Simulation summary

NiAs-type titanium(II) selenide, tin incorporated on the titanium sublattice (Sn_Ti), sublattice concentration 1/18
functional: DFT (r2SCAN)
lattice constant a: 3.491 Å
lattice constant c: 6.770 Å
mean distance from the doped site to its 6 nearest neighbours: 2.768 Å
change in volume per atom: 4.136 %

Hf5PtZn4 in P4/mmm, In substituting for Zn (next to 8 Hf, 1 Pt and 5 Zn), 1 in 16
functional: hybrid DFT (HSE06)
remark: doubtful: it includes the strain energy of another functional's geometry
substitution energy: 0.47 eV

BiPRh2S2 in P21, no. 4
functional: hybrid DFT (HSE06)
density: 8.193 g/cm³
mean distance to the nearest neighbour: 2.330 Å
lattice constant a: 5.876 Å
lattice constant b: 5.887 Å
lattice constant c: 5.980 Å
β of the conventional cell: 92.17 °

Cs2MnSnTe4 in Fddd, no. 70
functional: hybrid DFT (HSE06)
largest spin moment on one atom: 4.537 μB

ordered PbSe0.5Te0.5 in Pmmn, no. 59
functional: PET-OMat-S (machine-learned potential)
formation energy: -0.48 eV/atom

AgAuSb in F-43m, no. 216, neutral carbon interstitial (C_i), 24 atoms per supercell, pure elements as reference
functional: PET-OMAD-S (machine-learned potential)
formation energy: 5.11 eV

SSb6Te8, neutral sulfur-on-antimony antisite defect (S_Sb) (site 3 of 3) in a sheet, 30-atom simulation cell
functional: DFT (r2SCAN)
height between the outermost atoms: 7.565 Å
mean outward shift of the defect site's first shell of neighbours: 0.079 Å
largest shift of a host atom: 0.318 Å

ordered Ge0.3125Si0.6875 in P3m1, no. 156, neutral vacancy on the germanium sublattice (V_Ge) (site 2 of 5), 64-site supercell, μ_Si at the Si-rich limit
functional: DFT (PBEsol)
formation energy: 2.45 eV